rVV10 gives Vac_S^0 (next to 2 Mo and 1 Nb) in Nb2MoVS8 in #25 (24-atom cell) a density of states within about 0.4 eV of the Fermi level of 0.488 states/eV per atom, a spin polarisation near the Fermi level of -16.59 %, a net spin moment of the cell of 3.92 μB and a largest spin moment on one atom of 1.024 μB.
rev-vdW-DF2 predicts that Sc2S2Se in #71 (remark: doubtful: it includes the strain energy of another functional's geometry) has an energy of formation of -1.99 eV per atom.
r2SCAN+SOC predicts that the (001) surface plane of V4Pd5 in #139 (7.4 Å film) has a density of states within about 0.2 eV of the Fermi level of 0.870 states/eV per atom.
DFT-HSE06 gives Ge substituting for As (next to 2 Al and 2 Ga) in Ga5Al3As2Sb6 in Pm (1 in 4) a substitution energy of 1.44 eV.
DFT-r2SCAN predicts that PtZn7Ag in Fmm2 has an energy of formation of -0.16 eV per atom.
MACE-MPA-0 (machine-learned potential) predicts that ScMnPb in #129 has a shear modulus (Hill average) of 25.13 GPa, a Young's modulus (Hill average) of 66.21 GPa, an elastic constant C11 of 88.10 GPa, an elastic constant C12 of 44.43 GPa, an elastic constant C13 of 43.27 GPa and an elastic constant C33 of 107.9 GPa.
r2SCAN+rVV10 predicts that Hg_In in ordered In0.5Ga0.375Al0.125Se in #111 (1 in 8) has a substitution energy of 0.97 eV.
SG4 gives the (001) surface plane of MgY2 in #63 (8.1 Å film) a work function of 3.41 eV.
DFT-PBEsol gives Ge substituting for Si (4-fold site) in NdRhSi3 in I4mm (16.7% Ge) a density of states within about 0.4 eV of the Fermi level of 1.311 states/eV per atom, a spin polarisation near the Fermi level of 75.87 %, a net spin moment of the cell of 6.553 μB and a largest spin moment on one atom of 3.177 μB.
DFT-r2SCAN predicts that the (001) surface plane of sodium hydride (NaH) in #225 (11.9 Å film) has an ionization potential of 4.41 eV.
PET-OMat-S (machine-learned potential) predicts that Rb substituting for Ba in CsLi2BaBr5 in P4/mmm (1 in 4) has a substitution energy of 3.32 eV.
HSE03 predicts that a (0001) slab of CoCu4 (about 10 Å thick ({111} on the underlying cubic axes), with Ru for the outermost Cu) (remark: doubtful) has a work function of 5.62 eV.
HSE06+D3 predicts that Sb6S4Te5 in #12 has a lattice constant a of 21.17 Å, a lattice constant b of 4.094 Å, a lattice constant c of 10.29 Å, a density of 5.712 g/cm³, a mean distance to the nearest neighbour of 2.752 Å and a β of the conventional cell of 102.5 °.
DFT-r2SCAN predicts that Mg_Ti (next to 1 Al, 12 Fe and 3 Ti) in Ti3Fe8Al in #156 (1 in 9) (remark: doubtful) has a substitution energy of 1.31 eV.
AM05 gives V_Yb^0 in YbNi4Au in #216 (24-atom cell) (remark: doubtful; 4f moments left out) a net spin moment of the cell of 0.003 μB.
optB88-vdW predicts that Mg2Zr4In9Pb in #1 (far pair) (remark: doubtful: it includes the strain energy of another functional's geometry) has an interaction energy of the pair (negative for attraction) of -0.077 eV.